Q: What does LDA give for AlBN2 (P3m1) (under 5 GPa pressure) (remark: doubtful)?
A: The electron effective mass m* is 0.78 m_0.